We ran HSE06 on a (100)-oriented slab of LaTaGe (ca. 8 Å thick, in the ordered crystal's own setting, outermost La sites occupied by Ce) and found that its net spin moment is 0.23 μB per atom. When Sn$_2$MnTe$_4$ (110) (No. 12) (film 11.7 angstroms in thickness) is calculated with PBEsol, the net spin moment is 0.50 μB per atom.